binary-encounter-Bethe (BEB) theory on Hartree-Fock orbitals with an ωB97M-V threshold predicts that gaseous SnHI2 (name: hydridodiiodotin) (remark: this method missed its lab check) has a peak electron-impact total ionization cross section (TICS) of 15.0 Å². binary-encounter-Bethe (BEB) theory on G0W0 levels//ωB97X-D3(BJ) predicts that gaseous Ag(allyl) (name: (allyl)silver) (remark: not checked against measurements) has a peak electron-impact total ionization cross section (TICS) of 14.9 Å² and an incident electron energy at maximum ionization cross section of 74 eV. binary-encounter-Bethe (BEB) theory on Hartree-Fock orbitals with an ωB97M-V threshold predicts that gaseous LiF (name: lithium fluoride) (remark: this method missed its lab check) has a peak electron-impact total ionization cross section (TICS) of 2.99 Å². binary-encounter-Bethe (BEB) theory on G0W0 levels//ωB97X-D3(BJ) gives gaseous CF3CN (name: trifluoroacetonitrile) (remark: this method missed its lab check) a peak electron-impact total ionization cross section (TICS) of 7.65 Å². binary-encounter-Bethe (BEB) theory on G0W0 levels//ωB97X-D3(BJ) gives gaseous InMe2(NH3) (name: amminedimethylindium) (remark: this method missed its lab check) a peak electron-impact total ionization cross section (TICS) of 15.6 Å². binary-encounter-Bethe (BEB) theory on G0W0 levels//ωB97X-D3(BJ) gives gaseous ZrCp(NMe2)2 (name: (cyclopentadienyl)bis(dimethylamido)zirconium) (remark: not checked against measurements) a peak electron-impact total ionization cross section (TICS) of 36.3 Å² and an incident electron energy at maximum ionization cross section of 70 eV. binary-encounter-Bethe (BEB) theory on Hartree-Fock orbitals with an ωB97M-V threshold predicts that gaseous GeCl2I (name: dichloroiodogermyl radical) (remark: this method missed its lab check) has a peak electron-impact total ionization cross section (TICS) of 14.0 Å². binary-encounter-Bethe (BEB) theory on G0W0 levels//ωB97X-D3(BJ) predicts that gaseous chd (name: 1,3-cyclohexadiene) (remark: this method missed its lab check) has a peak electron-impact total ionization cross section (TICS) of 15.4 Å². binary-encounter-Bethe (BEB) theory on G0W0 levels//ωB97X-D3(BJ) gives gaseous SiH(NHtBu)2 (name: bis(tert-butylamido)hydridosilicon) (remark: this method missed its lab check) a peak electron-impact total ionization cross section (TICS) of 32.8 Å².